According to vdW-DF3-opt2, Sr2AuZn4Sn3 (space group C222) has a N(E) within ~0.4 eV of E_F of 0.335 states/eV per atom.
According to DFT (PBEsol), V_Pa (q = 0) in Pa3P4 (space group I-43d, no. 220) (28-atom simulation cell) has a N(E) within ~0.4 eV of E_F of 1.106 states/eV per atom.
According to DFT (PBEsol), Rh_Pt (next to 3 Pt and 3 Te) in mitrofanovite Pt3Te4 (8.33% Rh doping) has a N(E) within ~0.4 eV of E_F of 0.355 states/eV per atom.
According to BEEF-vdW, RuCo6 (space group R-3m) has a N(E) within ~0.4 eV of E_F of 1.239 states/eV per atom, a spin polarization ratio near the Fermi energy of -48.45 % and a maximum local spin moment of 1.665 μ_B.
At the r2SCAN+D3(BJ)-ATM level, Ti5Ba2O9 (space group P4/mmm, no. 123) shows a N(E) within ~0.4 eV of E_F of 0.337 states/eV per atom.
According to HSE06 hybrid DFT, Al substituting for Sn (6-fold site) in SrRuSn3 (space group I4mm) (1 in 15) (remark: doubtful: the cells may differ in a second way, such as a distortion that only some of them made, so their differences needn't come from the stated change) has a N(E) within ~0.4 eV of E_F of 0.445 states/eV per atom.
At the r2SCAN meta-GGA level, Mg_Ag in SnGa6Ag (space group P4/mmm, no. 123) (1 in every 4 substituted) shows a N(E) within ~0.4 eV of E_F of 0.343 states/eV per atom.
At the r2SCAN meta-GGA level, Sc_Bi (q = 0) in BiTi2Sc2Sb (space group I4mm, no. 107) (30-atom simulation cell) shows a N(E) within ~0.4 eV of E_F of 1.081 states/eV per atom.
According to optPBE-vdW, As_Si (site 2 of 3) in CoSi4 (space group P3121, no. 152) (1 in every 24 substituted) has a N(E) within ~0.4 eV of E_F of 0.221 states/eV per atom.
According to r2SCAN meta-GGA, a neutral Al vacancy (site 1 of 3) in Sr2CaAl9 (space group R-3m) (48-atom cell) has a N(E) within ~0.4 eV of E_F of 0.368 states/eV per atom.
According to DFT (PBEsol), Ga6ZrHf (space group P4/mmm, no. 123) has a N(E) within ~0.4 eV of E_F of 0.393 states/eV per atom.
According to MS0, P_S (next to 2 Cr, 1 Ga and 1 Ti) in GaCr2Ti2S8 (space group Imm2, no. 44) (1 in every 16 substituted) has a N(E) within ~0.4 eV of E_F of 0.135 states/eV per atom, a spin polarization ratio near the Fermi energy of 32.24 %, a net μ_spin per cell of 12.79 μ_B and a maximum local spin moment of 2.848 μ_B.